Ce3CuGeS7 (P63): calculated and measured properties

Density. Calculations give 4.83 g/cm³ with DFT-r2SCAN. Measurements give 4.909 g/cm³ (hexagonal, X-ray density from lattice parameters).